DFT results

crystal	space group	system	method	remark	result
HfTi3N4	Pm-3m	-	DFT-PBEsol	-	V/N 9.9 Å³ per atom
TiSnS3Se	P3m1	neutral Se-on-Sn antisite, 24-atom cell, from the pure elements	r2SCAN+rVV10	doubtful: it includes the strain energy of another functional's geometry	ΔE$_{f}$ 2.00 eV